DFT results

Task: estimate the PBEsol ΔSCF on r2SCAN+rVV10 geometries result for an O atom (in C3H11HfO3Si; bonded to Si and Hf) of the adsorbed product of the step Hf-O-H* + SiMe3(NMe2) → Hf-O-SiMe3* + HNMe2 (earlier: HfCl4 binds at O-H and loses Cl as HCl, then H2O replaces the grafted group's Cl with OH, releasing HCl (three times)) on α-cristobalite SiO2 (101) with silanol number αOH = 4.9 nm⁻² (single silanols) (surface concentration Γ = 0.61 nm⁻²) (remark: not checked against measurements; the product may have lower forms).
Answer: O 1s core-level shift with respect to O bound to 2 H atoms in gaseous H2O -3.27 eV

Q: What does DFT (r2SCAN) give for an In atom (bonded to 5 O; 3.80 Å from the defect) at interstitial H (charge -1; as H on metal; nearest metals In at 1.8 Å, In at 1.9 Å, Zn at 2.8 Å, Zn at 3.0 Å and Zn at 3.3 Å) in low-density amorphous structure of InGaZnO4 at 5.24 grams per cubic centimetre (remark: not checked against measurements; a learned potential made the glass; usually not the lowest form at this charge; includes a lasting rearrangement of the glass; without the cell's charged background, about 0.2 eV higher per unit of positive charge; with the core hole its sign may differ)?
A: The ΔEB(In 1s, initial state) with respect to the pristine-film In average is -0.72 eV and the initial-state In 1s core-level shift (CLS) from the same atom's binding energy in the pristine structure is -0.15 eV.

Task: estimate the r2SCAN+rVV10 result for the band of the bend of SiH bonded to three Si (4 modes per cell) at the reacting site before the step N-H* + MoO2Cl2 → N-MoO2Cl* + HCl on (NH2 + H)/Si(100)-(2×1) with one pair on every dimer and all pairs oriented alike along the row (simulation cell of 1.2 nm²).
Answer: lowest harmonic frequency in the band 604 1/cm and ω_harm (highest mode of the band) 627 1/cm

Task: estimate the HSE06 on r2SCAN geometries result for the 90 O atoms in amorphous oxide with a metal composition of In:Ga:Zn = 1:1:2 (non-defective cell, melt-quench realization 3) (remark: such values missed their lab check; a learned potential made the glass).
Answer: average absolute nuclear quadrupole coupling constant C_Q of ¹⁷O across all sites 3.43 MHz, ⟨abs(C_Q)⟩ of ¹⁷O over the 35 sites with 3 metal–O bonds each 4.65 MHz and ⟨abs(C_Q)⟩ of ¹⁷O over the 55 sites with 4 metal–O bonds each 2.65 MHz

Q: What does PBEsol (partly with r2SCAN force constants) + T-matrix and Boltzmann transport give for O_i in beta-N4Si3 (P6_3/m) (defects of charge -2 at 1 × 10²⁰ cm⁻³, no scattering by free electrons or holes) (remark: the same calculation in r2SCAN missed its lab check on dopants that give free carriers; the defect's scattering is probably a little low; this method makes the pure crystal's conductivity far too high)?
A: The in-plane (⊥ c) lattice thermal conductivity at 300 K is 69.1 W/m·K and the κph(300 K) along c is 135 W/m·K.

Task: estimate the DFT (r2SCAN) result for Ta solute at the Rh Σ5(210)[001] STGB (fcc) (number of solute atoms per unit GB area = 1.24 nm⁻²) (remark: this method missed its lab check).
Answer: E_seg at the most stable site (reference: most stable site in bulk Rh, negative = bound) -0.10 eV

Task: estimate the transition-state theory on rev-vdW-DF2//r2SCAN+rVV10 result for Mo(CO)6 adsorbed on clean tungsten (110) surface (supercell area 1.13 nm², p_gas = 10 Pa) (remark: this method missed its lab check on desorption; the adsorbed molecule has a nearly broken bond).
Answer: log₁₀ of the equilibrium fractional surface coverage of the undissociated molecule at 250 °C, reactions excluded 0.0

Task: estimate the rev-vdW-DF2 result for the reaction RuF5(g) + 5/2 chd(g) → Ru(s) + 5/2 C6H6(g) + 5 HF(g) (chd: 1,3-cyclohexadiene) (remark: this method missed its lab check, putting depositions too far uphill).
Answer: reaction energy (electronic) -4.87 eV, reaction free energy ΔG(T = 200 °C, pi = 1 bar for each gas) -7.38 eV, reaction free energy ΔG(T = 300 °C, pi = 1 bar for each gas) -7.86 eV and reaction free energy ΔG(T = 400 °C, pi = 1 bar for each gas) -8.36 eV

Q: What does DD-PBE0 on HSE06 geometries give for the V_Zn–Cu_Zn complex in wurtzite OZn (P6_3mc) (charge 0, spin 3/2, about C1 symmetry, nucleus: Cu with 4 O at 1.82 to 1.94 Å, part of the defect and with the most spin) (remark: transition-metal guests' couplings missed their lab check; sensitive to the k-mesh; rough, as it's sensitive to the k-mesh; the orbital term is left out, and may be large)?
A: The ⁶³Cu anisotropic HFCC T with A∥ = A_iso + 2T is -26.7 MHz.

Q: What does RPBE//rev-vdW-DF2 give for the reaction Ir(cod)Cp(g) + 13 (CH3)2NNH2(g) → Ir(s) + 13 CH3NCH2(g) + 13 HCN(g) + 43/2 H2(g) (cod: 1,5-cyclooctadiene) (remark: this method missed its lab check, putting depositions too far uphill)?
A: The reaction energy (electronic) is 17.71 eV, the reaction free energy ΔG(T = 200 °C, pi = 1 bar for each gas) is -12.15 eV, the reaction free energy ΔG(T = 300 °C, pi = 1 bar for each gas) is -17.06 eV and the reaction free energy ΔG(T = 400 °C, pi = 1 bar for each gas) is -22.04 eV.

Task: estimate the r2SCAN on HSE06 geometries result for W_i in monoclinic HfO2 (P2_1/c) (charge -1, spin 1/2, about C1 symmetry, nucleus: O with 3 Hf at 2.10 to 2.17 Å and 1 W at 2.17 Å, 2.17 Å from the atom with the most spin) (remark: in a test radical the isotropic part was over 25% off the all-electron value).
Answer: isotropic ¹⁷O hyperfine constant A_iso -4.34 MHz and ¹⁷O axial hyperfine parameter b with A∥ = a + 2b -2.67 MHz

Task: estimate the r2SCAN+rVV10 result for the reaction HfCl4 → HfCl3* + Cl* at a full inhibitor layer of (dimethylamino)trimethylsilane (bound by SiMe3(NMe2) → SiC5H14N* + ½ H2; 2.0 per nm²) on clean molybdenum (110) surface (supercell area of 1.54 nm²) (remark: other bonds change too; the inhibitors move aside, over an unknown barrier).
Answer: length of the reacting Hf–Cl bond in the transition-state structure 3.28 Å, length of the reacting Hf–Mo bond in the transition-state structure 2.96 Å and length of the reacting Cl–Mo bond in the transition-state structure 2.51 Å